compound & case & method & remark & result \\
\hline
a-Al2O3 surface at a coverage of 7.2 F nm⁻² & etch step *AlF2 + *O + HF(g) + HF(g) → *AlF2-F + *O-H + HF(g) (HF splitting its H-F bond over AlF2 and O, with a second HF as the proton's relay), initial bond lengths of the site's one Al: Al–F 1.65 and 1.72 Å, Al–O 1.79 and 1.82 Å, 1.11 nm² surface cell & r2SCAN+rVV10 & one patch of a glass that a learned potential made; one site of one small amorphous model; the surface is metastable, as it has a lower form & ΔE_ZPE, adsorbed reactant to TS 0.01 eV; ZPE correction to the transition-state energy relative to the separated reactants 0.15 eV; ZPE contribution to E_coads of both molecules before reaction 0.14 eV; zero-point correction ΔE_ZPE to the energy of reaction from isolated reactants to isolated products 0.12 eV \\
hydroxylated monoclinic HfO2(-111) with 2.3 terminal OH, 2.3 bridging OH and 2.3 H2O per nm² & reaction O-H* + ZrCp(NMe2)3 → O-Zr(C5H5)(NMe2)2* + HNMe2 (first ligand exchange), slab model with a 1.31 nm² lateral cell & r2SCAN+rVV10 & - & change in activation energy on including ZPE, with the adsorbed state as the initial state -0.03 eV; zero-point energy correction to the transition-state energy relative to the separated reactants -0.01 eV; ZPE correction to the adsorption energy of the unreacted adsorbed state 0.02 eV; difference in zero-point energy between the separated products and the separated reactants (products minus reactants) 0.01 eV \\
Si(100)-(2×1), with one Cl on each dimer atom & etch step (*Si)2(*SiCl)CCl → the surface without it + CCl2(g) (CCl2 leaving, with its neighbour's Cl; C in place of the reacting Si atom), 1.18 nm² cell & r2SCAN+rVV10 & the saddle covers only part of the step & zero-point energy correction to the activation energy -0.09 eV \\
α-cristobalite SiO2(101) with an F coverage of 4.9 nm⁻² & ligand transfer F* + B(CH3)3 → CH3* + BF(CH3)2, which hands CH3 to a top Si atom (originally bonded to 3 O and 1 F), periodic surface cell, 1.63 nm² in area & r2SCAN+rVV10 & - & ZPE(TS) − ZPE(adsorbed state) 0.04 eV; zero-point energy correction to the transition-state energy, relative to the separated reactants 0.07 eV; ZPE correction to the adsorption energy before reaction 0.04 eV; reaction ZPE change, ΔZPE_rxn (separated products minus separated reactants) 0.01 eV \\
(100)-oriented Si0.5Ge0.5 with a 2×1 surface whose dimer atoms each carry one H & etch step (*Ge)2(*GeH)SiF + HF(g) + H2O(g) → (*Ge)(*GeH)SiF2 + *GeH + H2O(g) (HF breaking the Si-Ge back bond, with H2O as the proton's relay), Si site with initial bond lengths Si-F 1.61 Å and Si-Ge 2.38, 2.39, 2.45 Å, breaking the 2.39 Å bond, 1.22 nm² cell & r2SCAN+rVV10 & one random arrangement of the alloy; the saddle covers only a later part of the step & ΔE_ZPE, adsorbed reactant to TS -0.08 eV; ZPE correction to the transition-state energy relative to the separated reactants 0.09 eV \\
otherwise clean AlAs(110) surface & reaction Cl* + H* → HCl(g) (recombinative desorption) at two bonded surface atoms (Al-Cl and As-H), simulation box cross-sectional area: 1.36 nm2 & r2SCAN+rVV10 & - & ΔZPE‡ -0.11 eV; ZPE change from reactants to separated products -0.06 eV \\
β-Si3N4(0001) with 6.0 NH2 and 6.0 NH per nm² & reaction N-H* + BMe3 → N-BMe2* + CH4 (first ligand exchange), 1.50 nm² cell & r2SCAN+rVV10 & - & change in zero-point energy from the adsorbed initial state to the transition state -0.10 eV; zero-point energy correction to the transition-state energy relative to the separated reactants 0.01 eV; ZPE correction to the pre-reaction adsorption energy 0.11 eV; ΔZPVE from isolated reactants to isolated products 0.03 eV \\
otherwise H-saturated 3C-SiC(001)-2×1 slab & reaction H2(g) + Cl* → H* + HCl(g) (exchange with a surface group; the two bonds swap partners) at a surface Si atom, H bonded to a neighbouring Si, A = 1.52 nm² per cell & r2SCAN+rVV10 & - & change in activation energy on including ZPE, with the adsorbed state as the initial state 0.07 eV; zero-point energy correction to the transition-state energy relative to the separated reactants 0.11 eV; ZPE correction to the adsorption energy of the unreacted adsorbed state 0.04 eV; difference in zero-point energy between the separated products and the separated reactants (products minus reactants) 0.09 eV \\
otherwise H-covered diamond(111) & reaction SiH2(g) → SiH2* (addition to dangling bonds; the Si atom bridges the two sites) at two neighbouring top atoms (bare C and bare C), 0.88 nm² cell & r2SCAN+rVV10 & - & change in activation energy on including ZPE, with the adsorbed state as the initial state -0.03 eV \\
bare InAs(111)B-(2×2) & reaction PH3(g) → PH2* + H* (dissociative adsorption) at two atoms of one trimer (bare As and bare As), slab model with a 1.92 nm² lateral cell & r2SCAN+rVV10 & - & change in activation energy on including ZPE, with the adsorbed state as the initial state -0.09 eV; zero-point energy correction to the transition-state energy relative to the separated reactants -0.05 eV; ZPE correction to the adsorption energy of the unreacted adsorbed state 0.04 eV \\
uncovered Al(111) surface & reaction N2H4 → NHNH2* + H* (dissociative adsorption), slab model with a 1.10 nm² lateral cell & r2SCAN+rVV10 & - & change in activation energy on including ZPE, with the adsorbed state as the initial state -0.24 eV; zero-point energy correction to the transition-state energy relative to the separated reactants -0.17 eV; ZPE correction to the adsorption energy of the unreacted adsorbed state 0.07 eV; ΔE_ZPE of the product state, referenced to the separated reactants -0.08 eV \\
clean GaP(110) slab & reaction H2Se(g) → SeH* + H* (dissociative adsorption; SeH goes to the Ga atom and H to the P atom) at two bonded surface atoms (bare Ga and bare P), simulation box cross-sectional area: 1.25 nm2 & r2SCAN+rVV10 & - & change in zero-point energy from the adsorbed initial state to the transition state -0.07 eV; zero-point energy correction to the transition-state energy relative to the separated reactants -0.02 eV; ZPE correction to the pre-reaction adsorption energy 0.04 eV; zero-point correction to the energy of reaction, from isolated reactants to the product 0.07 eV \\
H-covered Ge(111) with one adatom bound to each topmost Ge & etch step (*Ge)2GeF2 + HF(g) + H2O(g) → (*Ge)GeF3 + *GeH + H2O(g) (HF breaking the Ge-Ge back bond, with H2O as the proton's relay; once the site has reacted with 1 HF), simulation box with 1.25 nm² in-plane area & r2SCAN+rVV10 & - & ΔE_ZPE, adsorbed reactant to TS -0.10 eV; ZPE correction to the transition-state energy relative to the separated reactants 0.07 eV; ZPE contribution to E_coads of both molecules before reaction 0.17 eV; zero-point correction ΔE_ZPE to the energy of reaction from isolated reactants to isolated products 0.01 eV \\
a-GaF3 & ligand transfer F* + SiCl2(CH3)2 → Cl* + SiFCl(CH3)2, which hands Cl to a top Ga atom (originally bonded to 5 F), periodic surface cell, 1.39 nm² in area & r2SCAN+rVV10 & one site of one small amorphous model & ZPE(TS) − ZPE(adsorbed state) 0.00 eV; zero-point energy correction to the transition-state energy, relative to the separated reactants 0.02 eV; ZPE correction to the adsorption energy before reaction 0.02 eV; reaction ZPE change, ΔZPE_rxn (separated products minus separated reactants) 0.00 eV \\
otherwise clean Ge(001)-2×1 & reaction CH3* + H* → CH4(g) (recombinative desorption) at the two atoms of one dimer (Ge-CH3 and Sn-H), 2.56 nm² cell & r2SCAN+rVV10 & the surface rearranged as it relaxed & ΔZPE‡ -0.05 eV; difference in zero-point energy between the separated products and the reactant state (products minus reactant) 0.04 eV \\
HfF4(-111) & ligand transfer F* + HCl → Cl* + HF, which hands Cl to a top Hf atom (originally bonded to 6 F), periodic surface cell, 1.78 nm² in area & r2SCAN+rVV10 & - & ZPE(TS) − ZPE(adsorbed state) -0.05 eV; zero-point energy correction to the transition-state energy, relative to the separated reactants 0.02 eV; ZPE correction to the adsorption energy before reaction 0.07 eV; reaction ZPE change, ΔZPE_rxn (separated products minus separated reactants) 0.05 eV \\